r2SCAN ΔSCF on r2SCAN+rVV10 geometries run on clean Pd(111), surface Pd atom (bonded to H and 9 Pd, and to Si of the adsorbate; 0.1 Å above the adsorbate-free surface's top heavy atom; one of 4 alike) beside reacted Si2H6 (split into 2 × SiH (on Pd) and 4 × H (on Pd)), surface concentration Γ = 0.95 nm⁻² (remark: its lab check passed, but had no case like this; other products may be lower) finished: Pd 3d5/2 BE (vs. EF, one-point calibration to experiment) = 336.14 eV, XPS chemical shift of Pd 3d5/2 from the substrate component = 1.06 eV, initial-state contribution to the substrate-referenced palladium 3d5/2 binding-energy shift = 0.41 eV, relaxation contribution to the Pd 3d5/2 chemical shift with respect to the substrate peak = 0.65 eV